DFT results

[PBEsol] Be [P63/mmc], (11-20) surface, 13.6 Å film (remark: doubtful: it includes the strain energy of another functional's geometry): surface energy σ = 2.28 J/m²; vs experiment: Be (hcp, P63/mmc): mean surface energy 1 J/m²
[r2SCAN+D3(BJ)] LiCuClBr [P3m1], (11-20) surface, 7.8 Å film (remark: doubtful: it includes the strain energy of another functional's geometry): surface energy σ = 0.24 J/m²
[PBE] ordered Cd0.5Hg0.5S0.75Se0.25(11-20) slab [No. 156], 8.5 Å thick film: surface energy σ = 0.19 J/m²
[LDA] Sc2InAlN4 [C2/m], (010) surface, 4.8 Å film (remark: doubtful: it includes the strain energy of another functional's geometry): surface energy σ = 2.77 J/m²